First-principles data

the gas-phase dissociation SbPhCl2 → SbCl2 + Ph was studied in B2GP-PLYP-D3(BJ)//ωB97X-D3(BJ) (remark: not checked against measurements), where its BDE at 0 K equals 3.01 eV. the gas-phase dissociation PhSH → C6H5S (SMILES [S]c1ccccc1) + H (parent molecule: benzenethiol) was studied in CCSD(T)//ωB97X-D3(BJ) (remark: not checked against measurements), where its BDE at 0 K equals 3.42 eV. cleavage of the AlCl–PH$_{3}$ bond in gas-phase AlCl(PH$_{3}$) was studied in CCSD(T)//ωB97X-D3(BJ) (remark: not checked against measurements), where its BDE at 0 K equals 0.07 eV. the gas-phase dissociation RuCl(CO)3 → RuCl(CO)2 + CO was studied in B2GP-PLYP-D3(BJ)//ωB97X-D3(BJ) (remark: not checked against measurements), where its BDE at 0 K equals 1.24 eV. Within r2SCAN-D4//ωB97X-D3(BJ), the gas-phase dissociation RhCp(CO)(PH3) → Rh(CO)(PH3) + Cp (remark: not checked against measurements) is found to have a BDE at 0 K of 3.66 eV. Within ωB97M-V//ωB97X-D3(BJ), the gas-phase dissociation BH3(thf) → BH2(thf) + H (thf: tetrahydrofuran) (remark: not checked against measurements) is found to have a BDE at 0 K of 4.37 eV. cleavage of the ZnCl–SiCl$_{3}$ bond in gas-phase Zn(SiCl$_{3}$)Cl was studied in B2GP-PLYP-D3(BJ)//ωB97X-D3(BJ) (remark: not checked against measurements), where its BDE at 0 K equals 3.03 eV. the gas-phase dissociation PF2Br → PF2 + Br was studied in B2GP-PLYP-D3(BJ)//ωB97X-D3(BJ) (remark: not checked against measurements), where its BDE at 0 K equals 2.88 eV. the gas-phase dissociation Al(SiH3)Cl → AlCl + SiH3 was studied in CCSD(T)//ωB97X-D3(BJ) (remark: not checked against measurements), where its BDE at 0 K equals 0.98 eV. Within PBE0-D3(BJ)//ωB97X-D3(BJ), cleavage of the SO$_{2}$–O bond in gas-phase SO$_{3}$ (remark: not checked against measurements) is found to have a BDE at 0 K of 3.56 eV. cleavage of the SiF$_{2}$–H bond in gas-phase SiHF$_{2}$ was studied in CCSD(T)//ωB97X-D3(BJ) (remark: not checked against measurements), where its BDE at 0 K equals 1.73 eV. Within CCSD(T)//ωB97X-D3(BJ), the gas-phase dissociation (SiMeCl2)2 → CH3SiClSiCl2CH3 + Cl (parent molecule: 1,1,2,2-tetrachloro-1,2-dimethyldisilane) (remark: not checked against measurements) is found to have a BDE at 0 K of 4.72 eV. cleavage of the BH–H bond in gas-phase BH$_{2}$ was studied in ωB97M-V//ωB97X-D3(BJ) (remark: not checked against measurements), where its BDE at 0 K equals 3.46 eV. Within ωB97M-V//ωB97X-D3(BJ), cleavage of the W(CO)$_{4}$–C$_{2}$H$_{4}$ bond in gas-phase W(C$_{2}$H$_{4}$)(CO)$_{4}$ (remark: not checked against measurements) is found to have a BDE at 0 K of 1.77 eV. the gas-phase dissociation Si(O)Me2 → SiMe2 + O was studied in ωB97M-V//ωB97X-D3(BJ) (remark: not checked against measurements), where its BDE at 0 K equals 6.53 eV. the gas-phase dissociation CH3CHFCH3 → CH3CFCH3 + H (parent molecule: 2-fluoropropane) was studied in r2SCAN-D4//ωB97X-D3(BJ) (remark: not checked against measurements), where its BDE at 0 K equals 3.86 eV.